Co2NiGa3 (110) in P4/mmm, no. 123, 5.9 Å thick film / PBEsol+DMFT / largest lasting moment of a d shell in the paramagnet: 0.459 μB / largest instantaneous moment of a d shell: 1.457 μB / mass enhancement of the quasiparticles: 1.663
CaMnOS (100) in Cmc2_1, no. 36, 7.5 Å thick film / PBEsol+DMFT (remark: not the ground state) / largest lasting moment of a d shell in the paramagnet: 4.792 μB / largest instantaneous moment of a d shell: 4.813 μB
VB3 in C2/m, no. 12 / PBEsol+DMFT / largest lasting moment of a d shell in the paramagnet: 0.061 μB / largest instantaneous moment of a d shell: 1.740 μB / mass enhancement of the quasiparticles: 1.124
FeGe2 in I4/mcm / PBEsol+DMFT / largest lasting moment of a d shell in the paramagnet: 0.934 μB / largest instantaneous moment of a d shell: 1.893 μB
Ir5RhAl6 (010) in Cmmm, no. 65, 12.7 Å thick film / PBEsol+DMFT / largest lasting moment of a d shell in the paramagnet: 0.062 μB / largest instantaneous moment of a d shell: 1.115 μB / mass enhancement of the quasiparticles: 1.015
MoCuAl2 in P4/mmm, no. 123, In-on-Al substitution, 12.5% In substitution / PBEsol+DMFT / largest lasting moment of a d shell in the paramagnet: 0.338 μB / largest instantaneous moment of a d shell: 1.728 μB
SrMn2C2 in I4/mmm, (100) surface, 7.1 Å film / PBEsol+DMFT / largest lasting moment of a d shell in the paramagnet: 2.283 μB / largest instantaneous moment of a d shell: 2.807 μB
CaTi4O8 in R-3m, no. 166, N-on-O substitution (site 2 of 2), 12.5% N substitution / PBEsol+DMFT / largest lasting moment of a d shell in the paramagnet: 0.211 μB / largest instantaneous moment of a d shell: 1.237 μB
Mn3FeSi4 in R3, no. 146, neutral Fe vacancy, 32-atom supercell / PBEsol+DMFT / largest lasting moment of a d shell in the paramagnet: 0.935 μB / largest instantaneous moment of a d shell: 2.086 μB
MoMnInC in P-3m1 / PBEsol+DMFT / largest lasting moment of a d shell in the paramagnet: 1.939 μB / largest instantaneous moment of a d shell: 2.624 μB
NbRh in Pmma, no. 51 / PBEsol+DMFT / largest lasting moment of a d shell in the paramagnet: 0.115 μB / largest instantaneous moment of a d shell: 1.738 μB
GdMnGe2O7 in Cmme, no. 67, Se-on-O substitution (next to 2 Ge), 1 out of 28 / PBEsol+DMFT / largest lasting moment of a d shell in the paramagnet: 3.921 μB / largest instantaneous moment of a d shell: 3.995 μB